First-principles data

r²SCAN + Landauer transport gives asymmetric Σ33 CSL boundary in bcc Mo with interstitial C, planes (-2 -13 5)/(-3 -3 2), misorientation 33.6° (ML-potential energy ranking 72 of 76 (1 = lowest energy), solute loading 0.72 atoms per nm²) (remark: this method missed its lab check on pure metals' clean boundaries) a solute-induced increase in specific grain boundary resistance of 0.030 fΩ m², a specific resistance (resistance × area) of 0.868 fΩ m², a mean reflection coefficient for electrons arriving from the (-2 -13 5) grain of 51.7 %, a mean reflection coefficient for electrons arriving from the (-3 -3 2) grain of 51.0 % and a G/A (Landauer) of 0.5911 ×10¹⁵ S/m².
transition-state theory on r²SCAN+rVV10 predicts that one HCl molecule in amorphous phase of Si4O5N2 (one amorphous cell, at its Si7N3O4 ring bottleneck, nearest atom 2.14 Å from the center in the gas-free matrix, minimum penetrant–matrix distance H–O 1.55 Å) (remark: not checked against measurements; a learned potential made the glass; for the intact gas, which may also react with the glass; a lower path may be missing; the top is approximate, as no saddle converged; uncertain by an order of magnitude or more; a real film may be far more permeable) has a common logarithm of that cell's permeation coefficient in mol/(m s Pa) for a dilute gas at 25 °C of -63.0, a common logarithm of that cell's permeation coefficient in mol/(m s Pa) for a dilute gas at 200 °C of -45.6, a common logarithm of that cell's permeation coefficient in mol/(m s Pa) for a dilute gas at 400 °C of -36.7 and a common logarithm of that cell's permeation coefficient in mol/(m s Pa) for a dilute gas at 900 °C of -27.7.
RPBE ΔSCF on r²SCAN+rVV10 geometries gives a surface Ni atom (bonded to 4 Si, and to Cl of the adsorbate; 0.2 Å above the adsorbate-free surface's top heavy atom; one of 2 alike) beside reacted MoOCl4 (split into Cl3MoO (on Ni and Si) and Cl (on Si)) on bare NiSi (010) substrate (Pnma axes, b < a, c) (adsorbate coverage of 0.89 per nm²) (remark: its lab check passed, but had no case like this; the thin slab distorts; the surface is metastable, as it has a lower form; its calibration, in a metal, may not carry over; other products may be lower) a Ni 2p3/2 binding energy (referenced to the Fermi level, calibrated to one measured line) of 852.80 eV.
PBEsol + harmonic transition-state theory on rescaled r²SCAN geometries and vibrations predicts that H migration by the interstitial mechanism in Mo3Si in Pm-3n (no tunneling, under 1 bar of H2, as if the solution stayed dilute and no compound formed) (remark: not checked against measurements) has a log10 permeability in atoms/(m·s) at 100 °C of 2.6, a log10 permeability in atoms/(m·s) at 400 °C of 9.9 and a log10 permeability in atoms/(m·s) at 800 °C of 13.3.
HSE06 predicts that chromium in an interstitial position in alpha-quartz germanium dioxide (remark: this charge state isn't settled) has a d_NN(Cr–O) at q = +5 of 1.65 Å, a d_NN(Cr–O) at q = +3 of 2.00 Å, a d_NN(Cr–O) at q = +2 of 1.99 Å and a d_NN(Cr–O) at q = 0 of 1.85 Å.
PBEsol gives intergranular diffusion of Ga along the Σ9 (221)[1-10] symmetric tilt boundary in fcc Al (remark: the same calculation in r2SCAN missed its lab check) a migration barrier of the Ga_Al–V_Al complex in the [1-10] direction of 0.24 eV, a migration barrier of the Ga_Al–V_Al complex in the [11-4] direction of 0.24 eV, a migration activation energy E_m of interstitial(cy) Ga parallel to [1-10] of 0.36 eV and a migration activation energy E_m of interstitial(cy) Ga parallel to [11-4] of 0.62 eV.
r2SCAN predicts that a Ga atom (bonded to 5 O; 3.98 Å from the defect) at an O vacancy (charge 0; the missing O was bonded to 2 In and 2 Zn; nearest metals Zn at 1.6 Å, In at 1.7 Å, In at 2.4 Å, Zn at 2.4 Å and Zn at 3.7 Å) in amorphous mixed oxide of indium, gallium and zinc in the atomic proportions 2:1:3 (remark: such values missed their lab check; a learned potential made the glass) has a C_Q(⁷¹Ga) of -15.4 MHz and a quadrupole asymmetry parameter η of 0.54.
PBE0-D3(BJ)//ωB97X-D3(BJ) gives the gas-phase dissociative electron attachment e⁻ + In(OMe)3 → In(OMe)2 + OCH3⁻ (remark: not checked against measurements) a minimum energy thermochemically required for the reaction at 0 K of 1.19 eV.
r2SCAN predicts that an extra Zn atom in amorphous SiO2 with one OH group to six Si (charge +1, mean over cells' lowest sites) (remark: this method missed its lab check; the glass is a bond-switching model) has a d_NN of Zn of 2.11 Å.
ωB97M-V/SMD//B3LYP-D4 predicts that Ge-Si bond breaking by HF2⁻(aq) in SiGe modeled as a Ge(OH)3-SiH3 cluster (3 additional explicit water molecules, 1 M etchant, associative mechanism) (remark: this method missed its lab check) has a reactant complex (RC) electronic energy relative to infinitely separated reactants of -58.4 kJ/mol, a ΔE_elec of TS1 (Ge-F formation) vs. separated reactants of -31.7 kJ/mol, a relative electronic energy of the first intermediate (adduct, separated reactants = 0) of -49.8 kJ/mol, an electronic energy change from the isolated reactants to transition state 2 (Ge-Si bond dissociation) of 86.9 kJ/mol, an E_el(INT2, bond cleaved, new group on the center) − E_el(separated reactants) of 83.3 kJ/mol and an E_rel of TS3 (2 H transfers, electronic energy, zero at isolated reactants) of 110.7 kJ/mol.
HSE06 on r²SCAN+rVV10 geometries predicts that polar Pca2₁ ZrO2 containing Sc on 6.25% of cation sites together with compensating O-site vacancies on 1.56% of O sites ((111) film biaxially strained by +1%, one Zr30Sc2O63 SQS, P reversal in 32 f.u., lowest path found, path unconstrained) (remark: not checked against measurements) has an energy barrier for polarization reversal of 27.1 meV per formula unit.
r²SCAN + Boltzmann transport with a constant mean free path predicts that CaCu4Al8 in No. 139 (r²SCAN geometry) (remark: this method missed its lab check; the bands' parts of the mean Hall coefficient nearly cancel, so unequal scattering could change even its sign) has an ordinary Hall coefficient R_0 at 295 K in a weak field parallel to a (negative for electron-like carriers) of 5.39 ×10⁻¹⁰ m³/C, a normal Hall coefficient at 295 K in a weak magnetic field parallel to c (negative for n-type conduction) of 0.422 ×10⁻¹⁰ m³/C and a directionally averaged low-field Hall coefficient R_0 at T = 295 K of 3.73 ×10⁻¹⁰ m³/C.
harmonic transition-state theory on optB88-vdW//rev-vdW-DF2 predicts that the dissociation step *RhCl(CO)2 → *RhCl(CO) + *CO on Cl/Rh(111) with 3.0 Cl atoms per nm² already on the surface (periodic surface cell of 1.01 square nanometres) (remark: the same calculation in rev-vdW-DF2 missed its lab check on clean surfaces' barriers) has a log₁₀ of the forward rate constant k_f (s⁻¹) at 200 °C of 11.9, a log₁₀ of the forward rate constant k_f (s⁻¹) at 300 °C of 12.1, a log₁₀ of the forward rate constant k_f (s⁻¹) at 400 °C of 12.2, a log10 of the reverse rate constant in s⁻¹ at 300 °C, per site at unit coverages of 7.8 and a log10 of the probability of reaction per impinging gas molecule at 300 °C, provided the layer does not block it of 0.0.
transition-state theory on r²SCAN+rVV10 predicts that the reaction AsH3(g) → AsH2* + H* (dissociative adsorption) at the two atoms of one dimer (bare Si and bare Si) on clean Si0.5Ge0.5(001)-(2×1) (2.46 nm² simulation cell) (remark: this method missed its lab check on barriers; one random arrangement of the alloy) has a log k (base 10, s⁻¹) referenced to the adsorbed state, T = 1000 °C of 10.0.
r²SCAN ΔSCF predicts that a pair made of a substitutional antimony impurity at the tin site and a substitutional nitrogen impurity at the oxygen site in cassiterite (tin dioxide) (charge 0, atom: Sb with 1 N at 1.96 Å and 5 O at 2.03 Å, part of the defect) (remark: such values missed their lab check, which had only other elements) has a Sb 3d core-level shift with respect to Sb_Sn in the +1 charge state of -0.86 eV, an initial-state Sb 3d binding-energy shift with respect to the Sb_Sn defect with charge +1 of -0.80 eV and a final-state contribution to the Sb 3d core-level shift relative to Sb on the Sn site in charge state +1 of -0.06 eV.
r²SCAN molecular dynamics predicts that one impact of a neutral 12 eV He atom on clean Si(100) surface with the p(2×2) buckled-dimer reconstruction (incident along the normal, aimed at a point 0.1 Å from the middle of the widest gap between the top atoms, on a line that passes 2.00 Å from Si 1.4 Å below the top and 0.10 Å from Si 2.7 Å below the top, slab at 0 K, depths below the host's highest atom, negative above it) (remark: one trajectory, not a mean) has a projectile depth at 0.5 fs of -0.82 Å, a projectile depth at 3.3 fs of -0.17 Å, a projectile depth at 6 fs of 0.48 Å, a projectile depth at 9 fs of 1.12 Å, a projectile depth at 13.5 fs of 1.70 Å and a projectile depth at 14.9 fs of 1.67 Å.
transition-state theory on r²SCAN+rVV10 predicts that one CH4 molecule in regular-density glassy SiO2 (structure created by bond switching) (at one cell's limiting aperture, a ring window of 10 Si and 10 O atoms, centered 2.54 Å from the closest atom of the undeformed glass, nearest contact H–O 2.16 Å) (remark: not checked against measurements; the glass is a bond-switching model; uncertain by an order of magnitude or more; a real film may be far more permeable) has a common logarithm of that cell's permeation coefficient in mol/(m s Pa) for a dilute gas at 25 °C of -25.3, a common logarithm of that cell's permeation coefficient in mol/(m s Pa) for a dilute gas at 200 °C of -21.5, a common logarithm of that cell's permeation coefficient in mol/(m s Pa) for a dilute gas at 400 °C of -19.5 and a common logarithm of that cell's permeation coefficient in mol/(m s Pa) for a dilute gas at 900 °C of -17.3.
rev-vdW-DF2//r²SCAN+rVV10 gives the reaction Sc(acac)2* + F* + Sn(acac)2(g) → Sc(acac)3* + SnF(acac)(g) at a top Sc atom (originally bonded to 5 F) on five-coordinate site of ScF3(100) (in-plane supercell area: 1.62 nm2) (remark: not checked against measurements; a state may be metastable; crowded by its periodic images; includes a rearrangement of the surface) a reaction energy ΔE for taking up the ligand of 1.52 eV.
rev-vdW-DF2 gives the bond-breaking step that turns adsorbed Al(CH3)ClI into adsorbed Al(CH3)Cl plus iodine adatom on Al/Sc-terminated Al3Sc(111) a stretched Al-I bond length in the TS geometry (bond breaking) of 3.42 Å, an absolute value of the transition-state imaginary frequency, frozen slab of 72 1/cm, a net Bader charge of the adsorbate at the transition state of -1.05 e and a change in forward activation energy on including zero-point energy of -0.01 eV.
HSE06 on r²SCAN geometries gives a Ga atom (bonded to 5 O at 1.82 to 2.10 Å) in amorphous mixed oxide of indium, gallium and zinc in the atomic proportions 1:2:1 (pristine, quenched model 1) (remark: such values missed their lab check; a learned potential made the glass) a C_Q(⁷¹Ga) of -19.6 MHz.
rev-vdW-DF2 gives an adlayer of MoCp on Si-terminated tetragonal MoSi2(112) (periodic surface cell of 1.65 square nanometres) a work function at a coverage of 2.4 per nm² of 3.70 eV, a Δq_Bader per adsorbate (mean, negative for electron gain) at 2.4 nm⁻² of 0.15 e, a work function at a coverage of 3.0 per nm² of 3.72 eV, a Δq_Bader per adsorbate (mean, negative for electron gain) at 3.0 nm⁻² of 0.12 e, a work function at a coverage of 3.6 per nm² of 3.70 eV and a Δq_Bader per adsorbate (mean, negative for electron gain) at 3.6 nm⁻² of 0.11 e.
ωB97X-D3(BJ) gives the reactant-side complex along the gas-phase abstraction path from RhCl3 + CH3 to RhCl2 + CH3Cl (calculated as a doublet) (remark: a ground state's spin is unsure) a ΔS(298 K, 1 bar) relative to separated reactants of -139.5 J/(mol K).
HSE06 gives an O vacancy with added H near the interface of Al2O3 on GaN(0001) (0.8 Å into the amorphous Al2O3 from interface 1, the Ga face, (0001), of GaN against Al2O3) (remark: one site in one model; a lower structure may be missing; not checked against measurements) a binding energy relative to an isolated H atom with the Fermi level at midgap of GaN (positive = bound) of 2.89 eV.
HSE06-D3(BJ) on r²SCAN+rVV10 geometries predicts that an antiparallel bilayer of ZrS2 on GaSe sliding from AbbA BaC to AbbA CbA stacking (registry given bottom first, anions in caps, strained to a shared lattice constant a) (remark: not checked against measurements) has a change in the electrostatic potential step (top vacuum minus bottom vacuum) of 2.0 mV and a switchable 2D polarisation (half the magnitude of the change in vertical dipole per unit area) of 0.009 pC/m.